Computed values

| Formula | Symmetry | Method | net magnetization [μB per atom] |
|---|---|---|---|
| Zr2(PO4)3 | Pbcn, #60 | r2SCAN | 0.06 |
| Fe7(P6TeO24)(PO4)6 | P1, #1 | r²SCAN+U | 0.00 |
| Ni3AgN | Pm-3m | r2SCAN | 0.25 |
| intermetallic La15In4Sn | P4/mmm, #123 | r2SCAN | 0.06 |